## ZrSSe in P21/m, #11
PET-OMAD-S+D3(BJ) (machine-learned potential) results
relative energy vs. the P3m1 polymorph: 1.28 meV/atom